When N4 Ti5 (R-3m, no. 166) is calculated with DFT-r2SCAN, the theoretical density is 5.21 g/cm3, the E_hull (compound itself excluded from the hull) is 67 meV atom⁻¹, the cohesive energy per atom is 6.48 eV/atom and the electronic density of states at the Fermi level N(EF) is 0.58 per eV per atom. We ran DFT-r2SCAN on Cu1 Ru3 Tb4 (P4/mmm, no. 123) and found that its theoretical density is 10.54 g/cm3, its E_hull (compound itself excluded from the hull) is -13 meV atom⁻¹ and its electronic density of states at the Fermi level N(EF) is 0.38 per eV per atom. When GdFeO3-type SmTiO3 is calculated with DFT-HSE06, the theoretical density is 6.85 g/cm3 and the E_hull (compound itself excluded from the hull) is -26 meV atom⁻¹. We ran DFT-r2SCAN on As4 Be1 Ge2 Zn1 (I-42m, no. 121) and found that its theoretical density is 5.12 g/cm3, its E_hull (compound itself excluded from the hull) is 15 meV atom⁻¹ and its cohesive energy per atom is 3.29 eV/atom.